| crystal | space group | system | functional | remark | result |
|---|---|---|---|---|---|
| (10-10) β2-Na2ThF6 surface | - | thickness t = 20.7 Å | r2SCAN meta-GGA | - | ionization potential (IP) 8.30 eV |
| NaBC | P6<sub>3</sub>/mmc | Sr<sub>Na</sub>, doped with 4.17% strontium | r2SCAN meta-GGA | - | lattice constant a 2.815 Å; c lattice constant 8.373 Å; avg. dopant–NN distance (18 neighbors) 2.763 Å; lattice volume change on a per-atom basis 1.313 % |
| MoVSe2Te2 | Pm | sheet, 3 layers | r2SCAN meta-GGA | doubtful | work function Φ 5.64 eV |
| ScZr3In3 | P63/m | (0001) surface, 4.9 Å film | HISS | doubtful: it includes the strain energy of another functional's geometry | E<sub>surf</sub> 1.28 J m⁻² |
| YPt<sub>3</sub>As | I4mm | (100) slab, slab thickness = 10.0 Å | HSE06 hybrid DFT | - | work function Φ 3.96 eV |
| In<sub>3</sub>GaAl<sub>3</sub>N<sub>7</sub> | Cm | - | GGA-PBEsol | - | theoretical energy gap 0.94 eV |
| MgSc<sub>2</sub>Zn | P4mm | (110) slab, slab thickness = 11.1 Å | AM05 | - | work function Φ 2.69 eV |
| Cu2SnS2Se | Cmc21 | - | GGA-PBEsol | without LO-TO splitting | highest-frequency Γ mode without LO–TO splitting 341 cm^-1 |
| In3GaAlSb5 | Imm2 | neutral Sb vacancy (site 4 of 5), 30-atom cell, from the pure elements | r2SCAN meta-GGA | - | formation energy E<sub>f</sub> 2.74 eV |
| AlAsO<sub>4</sub> | Cmmm | (100) slab, slab thickness = 6.0 Å | vdW-DF3-opt1 | doubtful: the gap is so narrow that the bands may be crossed or inverted | theoretical smallest direct gap 0.111 eV |
| BaCaCdSb<sub>2</sub> | Cmc2<sub>1</sub> | neutral Cd<sub>i</sub>, 30-atom supercell, elemental reference states | HSE06 hybrid DFT | doubtful: it includes the strain energy of another functional's geometry | formation energy E<sub>f</sub> 1.28 eV |
| FePd<sub>3</sub>Ni<sub>4</sub> | I4/mmm | - | r2SCAN meta-GGA | - | magnetic moment 0.91 μ_B/atom |
| LiZrCoGe | F-43m | neutral Co-on-Li antisite, 32-atom cell | DFT-LDA | - | total spin moment per cell 2 Bohr magnetons; maximum site-projected spin moment 1.246 Bohr magnetons |
| Ba<sub>2</sub>AuP | Fm-3m | (110) slab, slab thickness = 16.5 Å | HSE06 hybrid DFT | - | theoretical energy gap 0.94 eV |
| MoRu<sub>5</sub> | P-6m2 | Ni<sub>Ru</sub> (site 4 of 6), doped with 10% nickel | r2SCAN meta-GGA | - | DOS near E<sub>F</sub> (about ±0.4 eV) 0.931 states/eV per atom |
| IrNiCu<sub>5</sub> | Cm | - | vdW-DF-C09 | doubtful: it includes the strain energy of another functional's geometry | enthalpy of formation 0.09 eV per atom |
| Nb<sub>5</sub>W<sub>4</sub>Al | P4/mmm | neutral Al<sub>W</sub> (14-fold site), 40-atom supercell | GGA-PBEsol | - | DOS near E<sub>F</sub> (about ±0.4 eV) 0.672 states/eV per atom |
| Mg2Ag2In | P4/mbm | - | r2SCAN meta-GGA | - | enthalpy of formation -0.15 eV per atom |
| Y8BTe4S3 | R-3m | Se substituting for S, 1 in 6 | HSE06 hybrid DFT | - | energy of substitution 0.45 eV |
| LaAuZn2 | Cmcm | (001) surface, 10.1 Å film | HSE06 hybrid DFT | doubtful: it includes the strain energy of another functional's geometry | E<sub>surf</sub> 1.05 J m⁻² |
| rock-salt SnTe | Fm-3m | Ge substituting for Te, 1 in 16 | PET-OMAD-S (machine-learned potential) | - | energy of substitution 1.27 eV |
| Nb<sub>2</sub>Pd<sub>9</sub>Sb | P4/mmm | Mn<sub>Nb</sub>, 1-in-4 replacement | PBEsol+DMFT | - | max. long-lived d moment (PM state) 4.179 Bohr magnetons; largest equal-time local magnetic moment of any d shell 4.243 Bohr magnetons |
| Nb<sub>6</sub>RhAu | Pm-3 | Pt<sub>Au</sub>, 1-in-4 replacement | vdW-DF-cx | doubtful: it includes the strain energy of another functional's geometry | energy of substitution -1.19 eV |
| Ca<sub>2</sub>Al<sub>3</sub>Si<sub>4</sub> | P2<sub>1</sub> | Mg<sub>Ca</sub> (site 1 of 2), 1-in-8 replacement | r2SCAN meta-GGA | - | DOS near E<sub>F</sub> (about ±0.4 eV) 0.323 states/eV per atom |